PBEsol ΔSCF on r²SCAN geometries gives Au(Zn) in zinc-blende ZnS (charge -1, atom: Zn with 4 S at 2.28 to 2.35 Å, 3.8 Å from the defect) (remark: such values missed their lab check, which had only other elements) a core-level Zn 2p binding-energy shift (relative to the perfect crystal) of -0.47 eV.
DD-RSH-CAM gives C on O's site in alpha-Ga2O3 (space group R-3c) a highest stable charge of 6 e.
r²SCAN+rVV10 predicts that the band of the N-H stretch of weakly hydrogen-bonded NH bonded to two Si (one mode per cell) at the reacting site before the step N-H* + N-HfCl3* → (N)2HfCl2* + HCl (earlier: HfCl4 binds at N-H and loses Cl as HCl) on β-Si3N4(0001) functionalized with NH2 at 6.0/nm² and NH at 6.0/nm² (1.5 nm² cell) has a mean length of the stretching bonds of 1.014 Å, a Cartesian force constant between the bond's two atoms (along the bond) of 40.6 eV/Å² and a hydrogen-bond length from H to N of 2.38 Å.
r²SCAN predicts that an In atom (with a share of the trapped electrons; neighbours O at 2.09, 2.15, 2.21 and 2.34 Å; nearest metal Zn at 2.93 Å; 2.01 Å from the defect) at an O vacancy (charge 0; the missing O was bonded to 4 In; nearest metals In at 2.0 Å, In at 2.0 Å, In at 2.5 Å, In at 2.6 Å and In at 3.3 Å) in amorphous indium-zinc oxide (2:1 In:Zn) (remark: a learned potential made the glass; it may ionize in a larger cell; includes a lasting rearrangement of the glass) has a gain of s electrons in the atom's sphere (relative to the same atom without the defect) of 0.16.
PBEsol predicts that diffusion of the pair of substitutional Co and a vacancy on Cu sites along the (112)[1-10] symmetric tilt grain boundary in θ-CuAl2 (remark: not checked against measurements; a path might leave an antisite behind; a lower path may exist) has a migration barrier (along [1-10]) of 2.75 eV, a migration barrier (along [11-1]) of 2.75 eV, a migration barrier in the easiest direction minus the bulk's of 0.56 eV and a migration barrier in the easiest direction minus the bulk's, plus the segregation energy of -0.64 eV.
a collision-limit estimate on r²SCAN-D4//PBE0-D3(BJ) predicts that the gas-phase reaction SiH3Ph → SiH3 + Ph (remark: not checked against measurements) has a log10 of an upper bound on the high-pressure rate constant in s⁻¹ (200 °C) of -22.8, a log10 of an upper bound on the high-pressure rate constant in s⁻¹ (300 °C) of -15.6 and a log10 of an upper bound on the high-pressure rate constant in s⁻¹ (400 °C) of -10.6.
r²SCAN+rVV10 predicts that CO on GaN(10-10) with OH on all top Ga sites and H on all top N sites, one per site (coverage 1.01 per nm², reacted: CHO2 (with OH from the surface, on Ga)) (remark: not checked against measurements; other products may be lower) has a reactive adsorption energy from the gas (negative if exothermic) of -0.35 eV.
harmonic transition-state theory on RPBE//rev-vdW-DF2 gives the reaction SiI2* → SiI* + I* on Co/Si-terminated CoSi2(110) a log10 of the backward rate constant in s⁻¹ (300 °C, per site at unit coverages) of 4.5 and a log10 of the reaction probability per collision from the gas (300 °C) of 0.0.
r²SCAN predicts that an excess Ir atom in non-crystalline CaMgSi2O6 (charge +1, mean over cells' lowest sites) (remark: this method missed its lab check; a learned potential made the glass) has a distance from Ir to its nearest atom of 2.08 Å.
ωB97X-D3(BJ) predicts that gaseous ScCl2(OSiMe3)⁺ (doublet, cation of: dichloro(trimethylsiloxo)scandium) has a shortest Sc-Cl distance (center to ligand) of 2.245 Å, a longest Sc-Cl distance (center to ligand) of 2.263 Å, a Sc-O distance of 1.926 Å, a Cl-Sc-Cl angle of 123 degrees, a smallest Cl-Sc-O angle of 106 degrees and a largest Cl-Sc-O angle of 116 degrees.
LAK on r²SCAN+rVV10 geometries predicts that Sn-doped γ-InSe (space group R3m), 3.12% Sn on the In sublattice, 5.3×10²⁰ cm⁻³ (bulk layered crystal, periodic array of neutral dopants, site beside 3 Se and 1 In (in its layer's upper half, along z), at the undoped r2SCAN+rVV10 lattice, site symmetry m, no spin-orbit coupling) (remark: not checked against measurements; another form is close in energy, and other methods may prefer it; the conduction band edge is ill-defined) has a shift on doping of the lowest level into which the conduction band edge splits (majority spin) of -0.533 eV, a spectral weight of the lowest level into which the conduction band edge splits (majority spin) of 30 %, a shift on doping of the second-lowest level into which the conduction band edge splits (majority spin) of 0.113 eV and a spectral weight of the second-lowest level into which the conduction band edge splits (majority spin) of 66 %.
HSE06+D3(BJ)//r²SCAN+rVV10 gives Re_6/α-cristobalite SiO2(101) with 4.9 single Si–OH groups per nm² (lowest form found, unreacted with the surface) (remark: the same calculation in r2SCAN+rVV10 missed its lab check; may include a change of the surface itself; rests on an intact structure that is metastable against reacting with the surface) a binding energy per atom against isolated adatoms (positive if bound) of 3.53 eV, a binding energy per atom against free atoms (positive if bound) of 3.97 eV and an energy to split into adsorbed clusters of 4 and 2 atoms of 8.19 eV.
r²SCAN on HSE06 geometries gives Ag(Ge) in rutile GeO2 (charge 0, spin 1/2, about D2h symmetry, nucleus: Ge with 6 O at 1.82 to 1.92 Å, 3.48 Å from the atom with the most spin, mean of 4 alike) a quadrupole coupling eQVzz/h of ⁷³Ge of 27.5 MHz and a net spin on the atom (in its Voronoi cell) of 0.002 electrons.
PBEsol ΔSCF on r²SCAN+rVV10 geometries predicts that a B atom (bonded to 3 F, and to O of the surface) of intact adsorbed BF3 on bare m-HfO2(-111) surface (coverage 0.76 per nm²) (remark: its lab check passed, but had no case like this) has a core-level B 1s binding energy (from the vacuum level of the adsorbate-free surface, calibrated to one measured line) of 199.15 eV.
HSE06 predicts that substitutional Ta at the W site in a freestanding 2H-WSe2 monolayer under a tensile biaxial strain of 4% (remark: such sites, shapes and spins missed their lab check) has a distance from the Ta atom to its nearest neighbour, Se (charge -1) of 2.59 Å and a Bader charge of the Ta atom (charge -1) of 1.69 e.
rev-vdW-DF2 gives the band of the antisymmetric Ge-H stretch of GeH3 bonded to Ge (2 modes per cell) at the reacting site after the step Ge2H6(g) → Ge2H5* + H* (at the two atoms of one dimer (bare Si and bare Ge)) on otherwise H-covered Si(001)-2×1 (2.4 nm² cell) (remark: not checked against measurements; the product may have lower forms) an infrared intensity (per cell, field normal to the surface) of 72 km/mol.